Computed values

Crystal, Symmetry, System, Theory, Remark, Result
gas-phase ion-pair formation e⁻ + Sn(iPr)(NMe2)2 → Sn(iPr)(NMe2)⁻ + NMe2⁺ (rearranged) + e⁻, -, -, PBE0-D3(BJ)//ωB97X-D3(BJ), not checked against measurements, thermochemical threshold E_th(0 K) 6.38 eV
tetragonal germanium dioxide, -, "Sc at the Ge position, charge 0, spin 1/2, about Cs symmetry", PBEsol on HSE06 geometries, -, total spin population on the Ge atoms -0.03 electrons; total spin population on the O atoms 1.04 electrons; total spin population on the Sc atoms -0.01 electrons
the intermediate in the aqueous oxidation of the Si-Sb bond of SiH2(OH)-SbH2 (a cluster model of antimony-doped silicon) by H2O2 with HCl, -, "3 further explicit waters, etchant at 1 mol/L, its parts already together, multistep oxidation; at this point: adduct", ωB97M-V/SMD//B3LYP-D4, -, Wiberg bond index (WBI) for the Si-Sb bond to the departing group 0.97; intrinsic atomic orbital partial charge on the central silicon atom 0.81 e; intrinsic atomic orbital (IAO) charge of the departing antimony 0.21 e
O vacancy with added NH near the interface of amorphous HfO2 on amorphous SiO2, -, 0.3 Å into the amorphous HfO2 from interface 1, HSE06, one site in one model, total spin magnetic moment (q = +2) 0.00 μB
the gas-phase reaction Hf(MeCp)2(CH3)2 + cyclo[CH2SiH2CH2SiH2] → Hf(CH2SiH2CH2SiH2(cyclo[CHCHCHCHC(CH3)]))(MeCp)(CH3)2, -, second reactant: a molecular model of a carbosilane ring of two Si; surface modeled: a low-k organosilicate, ωB97X-D3(BJ), -, q_Hirshfeld(Hf) in the product 0.64 e; reaction-centre Si charge in the product by Hirshfeld partitioning 0.33 e
cubic zinc telluride, -, "V_Zn, charge -2, no free-carrier scattering, 1e20 defects/cm³", PBEsol (partly with r2SCAN force constants) + T-matrix and Boltzmann transport, the same calculation in r2SCAN missed its lab check on dopants that give free carriers; the defect's scattering is probably a little low; a lower structure may have been missed; this charge state may not be the stable one, κ_L at 200 K 13.2 W m-1 K-1; κ_L at 400 K 8.12 W m-1 K-1; κ_L at 600 K 5.69 W m-1 K-1
a-In-Zn-O (cation ratio In:Zn = 5:1), -, "O atom (neighbours In at 2.07 Å (which has 5 O), In at 2.13 Å (5 O), In at 2.13 Å (5 O), In at 2.22 Å (5 O)), defect-free, quenched sample 7", r2SCAN, not checked against measurements; a learned potential made the glass, "O 1s binding energy shift in the initial-state approximation, relative to the O mean in the pristine film 0.28 eV"
hexagonal silicon carbide (SiC), P63mc, "oxygen occupying the silicon site at a single Shockley fault with (3,1) stacking on the (0001) plane, 4H polytype, Zhdanov numbers counted towards the Si face, charge 0", r2SCAN (VASP), -, relaxation volume far from the fault -0.1 Å³
a-In-Zn-O (cation ratio In:Zn = 1:2), -, "In atom (bonded to 5 O; to 4 O without the defect; 3.22 Å from the defect) at an O vacancy (charge +2; the missing O was bonded to 1 In and 3 Zn; nearest metals Zn at 1.6 Å, Zn at 2.2 Å, Zn at 2.2 Å, In at 3.2 Å and In at 3.3 Å)", HSE06 on r2SCAN geometries, "such values missed their lab check, which had only other elements; a learned potential made the glass; includes a lasting rearrangement of the glass", ¹¹⁵In NQCC (C_Q) 199 MHz
"amorphous SiOCN (hydrogen content 11 at.%, cell composition Si40O40N18C10H14)", -, "reaction Si-O + HBr → Si-Br + H-O of one molecule with one Si-O bond, at one 1.61 Å bond picked as typical, with the attacked Si bonded to 2 O, 1 N and 1 C, and the leaving O to 2 Si at an angle of 152° to the bond, at the transition state", r2SCAN+rVV10, the glass is a bond-switching model; the attacked bond doesn't fully break, QTAIM charge of the attacked Si center 2.99 e; Bader effective charge of the departing O atom -1.52 e; q_Bader(Br of the molecule) -0.69 e; partial charge (Bader) on the transferred H 0.67 e
bare bixbyite Y2O3(111), -, "surface Y atom (bonded to 5 O, and to F of the adsorbate; 0.9 Å below the adsorbate-free surface's top heavy atom; one of 2 alike) beside reacted MoF6 (split into F5Mo (on O and Y) and F (on Y)), coverage 0.52 per nm²", r2SCAN+rVV10, other products may be lower, shortest Y–O bond length 2.19 Å; longest Y-O bond distance 2.35 Å; surface–adsorbate Y–F bond length 2.40 Å
amorphous InGaZnO_x (In/Ga/Zn molar ratio 3/1/2), -, "O atom (neighbours Zn at 1.97 Å (which has 4 O), In at 2.10 Å (6 O), In at 2.19 Å (4 O), In at 2.42 Å (7 O); 3.58 Å from the defect) at an O vacancy (charge 0; the missing O was bonded to 3 In and 1 Ga; nearest metals In at 1.9 Å, In at 2.1 Å, In at 2.3 Å, Ga at 2.9 Å and Zn at 3.3 Å)", r2SCAN ΔSCF, not checked against measurements; a learned potential made the glass, O 1s core-level binding energy shift relative to the O average in the defect-free film -0.51 eV
F-terminated m-HfO2(-111) (18.3 F nm⁻²), -, "reaction Hf(CF3COO)* + 3 F* → Hf vacancy + HfF3(CF3COO)(g) at a top Hf atom (originally bonded to 6 F; already out on the surface, 6.3 Å from its lattice site), in a rebuilt form of the surface, 1.31 nm² cell", r2SCAN+rVV10, "not checked against measurements; the surface has many rebuilt forms, and lower ones may exist; the surface is metastable, as it has a lower form", desorption energy (E_des) of the etch product 3.21 eV
migration of Ru along a Σ3 [1-10](112) symmetric tilt grain boundary in fcc-Rh, -, -, r2SCAN, this method missed its lab check, migration energy of the Ru–vacancy pair on Rh sites along [1-10] 1.19 eV; migration energy of the Ru–vacancy pair on Rh sites along [11-1] 1.23 eV; E_m of the Ru interstitial/interstitialcy along [1-10] 0.86 eV; E_m of the Ru interstitial/interstitialcy along [11-1] 0.86 eV
Si(110) with a monolayer of H (one on each outermost Si atom), -, "etch step (*Si)(*SiH)2Si(OH) + H2O(g) + NH3(g) → (*SiH)2Si(OH)2 + *SiH + NH3(g) (H2O breaking the Si-Si back bond, with NH3 as the proton's relay), 1.25 nm² cell", HSE06-D3(BJ)//r2SCAN+rVV10 with a CCSD(T) cluster correction, not checked against measurements, simultaneous adsorption energy of both reactant molecules (below zero when bound) -0.79 eV; reaction energy ΔE_r (free reactants → free products) -0.46 eV; adsorbed product complex energy with respect to the isolated reactants -0.63 eV; E_des of the gaseous product 0.17 eV
GaF3(01-12) at its fivefold site, -, "reaction Ga* + 3 F* + 2 THF(g) → Ga vacancy + GaF3(THF)2(g) at a top Ga atom (originally bonded to 5 F), 2.01 nm² cell", r2SCAN+rVV10, not checked against measurements, overall energy of reaction per atom etched 2.36 eV
beta-gallium oxide, C2/m, "complex formed by Zr at the Ga position and a vacancy on the O sublattice, on the Ga site with 6 O neighbours at a mean 2.00 Å and the O site with 3 Ga neighbours at a mean 1.87 Å, net spin 1 μB at charge +2 and 0 μB at charge +1, in a metastable form at charge +2", r2SCAN, "one charge is never the lowest (negative U); the pair isn't bound at some charges; such barriers missed their lab check, and real ones can be far lower", "electron capture barrier E_b (classical, CCD, initial charge state q = +2) 0.20 eV"
NH3-assisted hydrolysis of the Si–N bond in the silicon nitride cluster model Si(NH2)(OH)2-NHSiH3 in aqueous solution, -, "3 further explicit waters, etchant at 1 mol/L, an alternative to the lowest path found, associative path", PBE0-D3(BJ)/SMD//B3LYP-D4, this method missed its lab check; ωB97M-V's Si-N barriers are far below those from measured etch rates, "overall free-energy barrier ΔG‡ (25 °C, largest climb from the reactants or any earlier minimum) 49.7 kJ mol⁻¹"
cubic BN (F-43m) containing 2.7×10²¹ cm⁻³ substitutional S on N sites (3.12% site fraction), -, "periodic array of neutral dopants, at the undoped r2SCAN lattice", r2SCAN, not checked against measurements, mean linear strain ε_lin if the fixed-cell constraint were released 0.876 %; dopant-induced linear strain normalized to dopant density 3.30 Å³; calculated ΔE_g from dopant-induced strain only -0.034 eV
reaction CH3OH* → CH3* + OH* on Ru(0001) precovered with 1.3 dmbd per nm², -, "1.59 nm² cell, dmbd: 2,3-dimethylbutadiene", RPBE//rev-vdW-DF2, not checked against measurements, reaction energy at infinite separation of the adsorbed species -0.53 eV
wurtzite aluminum nitride, -, "complex formed by Zn at the Al position and a vacancy on the Al sublattice, in its lowest form at each charge", HSE06, the spin is unsure; not checked against measurements, "change in defect formation energy at -1.5% volumetric strain under hydrostatic deformation, charge state 0 190 meV; change in defect formation energy at +1.5% volumetric strain under hydrostatic deformation, charge state 0 -201 meV; formation enthalpy change of the defect in charge state 0 with -2% equibiaxial strain in the (001) plane 339 meV; formation enthalpy change of the defect in charge state 0 with +2% equibiaxial strain in the (001) plane -452 meV; change in defect formation energy at -1% strain under uniaxial stress along [100] for charge state 0, most favorable orientation 64 meV; change in defect formation energy at +1% strain under uniaxial stress along [100] for charge state 0, most favorable orientation -79 meV"
"α-quartz SiO2(0001) with 9.7 F per nm², after replacing 2.8 O per nm² by 2 F each", -, "removal of one surface atom as SiF4(g), 1.44 nm² cell", RPBE//r2SCAN+rVV10, not checked against measurements; an upper bound, "E_removal (easiest site found, any ligands from the surface) 0.90 eV"
gas-phase dissociative ionization e⁻ + ScCp2Br → ScCpBr + Cp⁺ + 2 e⁻, -, -, PBE0-D3(BJ)//ωB97X-D3(BJ), not checked against measurements, thermochemical threshold E_th(0 K) 12.31 eV
single Cu adatom at a type-A step edge (square microfacet) of Ti(0001), -, -, PBEsol, the same calculation in r2SCAN+rVV10 missed its lab check on barriers; the program warned about an electronic state, activation energy for adatom hopping along the foot of the step 0.311 eV
zinc-blende GaAs, F-43m, "Sn on Ga's site next to a vacancy of Ga, charge 0, spin 1, about Cs symmetry, nucleus: As with 4 Ga at 2.45 to 2.48 Å, 4.1 Å from the atom with the most spin, mean of 2 alike", r2SCAN on HSE06 geometries, probably depends on the cell's size, C_Q(⁷⁵As) 13.6 MHz; N↑ − N↓ in the atom's Voronoi cell 0.047 electrons
"F-covered Nb(110) at a coverage of 4.3 F atoms/nm², starting from the clean surface", -, "removal of one surface atom as NbF3(g), 0.92 nm² cell", r2SCAN+rVV10, not checked against measurements; an upper bound, "E_removal (easiest site found, any ligands from the surface) 7.62 eV"
"S-covered Al(100) at a coverage of 9.4 S atoms/nm², starting from the clean surface", -, "reaction S(g) → S(surface), 1.27 nm² cell", rev-vdW-DF2//r2SCAN+rVV10, "r2SCAN+rVV10 missed its lab check; a rebuilt layer, which a real surface needn't reach", mean differential reaction energy over the range from zero to this coverage -4.99 eV
Si dangling bond with three Si back-bonds in the near-interface region of Si(001) covered by HfSiO4, -, "0.6 Å into the Si from interface 1, the upper (001) face of Si against HfSiO4, total charge 0, reaction: Si-H + HF → Si-F + H2", r2SCAN, one path at one site in one model; not checked against measurements, forward reaction barrier 1.30 eV; reverse reaction barrier 1.59 eV; energy change of the reaction (products minus reactants) -0.29 eV
"N-covered Ag(111) at a coverage of 10.4 N atoms/nm², starting from the clean surface", -, 0.86 nm² cell, rev-vdW-DF2//r2SCAN+rVV10, "a rebuilt layer, which a real surface needn't reach; r2SCAN+rVV10 missed its lab check on level shifts", WF 6.09 eV; change in work function from the unmodified surface 1.35 eV
α-alumina, R-3c, "complex formed by Ge at the Al position and a vacancy on the O sublattice, net spin 0 μB at charge -1 and 1 μB at charge -2", HSE06, -, double acceptor level (-1/-2) above E_v 6.64 eV; double acceptor level (-1/-2) below E_c 1.47 eV
cubic ordered Ga0.25Al0.75P, P-43m, "Ta interstitial, an ordered alloy, in the growth that favours it most, with chemical potentials relative to the elements of -1 eV for Ta", r2SCAN with HSE06 band edges, a lower state may be missing; the defect may not keep this charge in a larger cell; an unsure finite-size correction; not checked against measurements, ΔE_f(q = +4) with the Fermi energy at the VBM 2.51 eV
a-Ga-Zn-O (cation ratio Ga:Zn = 5:1), -, "O atom (bonded to 3 Ga; 1.81 Å from the defect) at an O vacancy (charge +2; the missing O was bonded to 3 Ga; nearest metals Ga at 2.2 Å, Ga at 2.4 Å, Ga at 2.5 Å, Ga at 2.5 Å and Ga at 2.8 Å)", LAK on r2SCAN geometries, such values missed their lab check; a learned potential made the glass; includes a lasting rearrangement of the glass, oxygen-17 quadrupolar coupling C_Q 2.94 MHz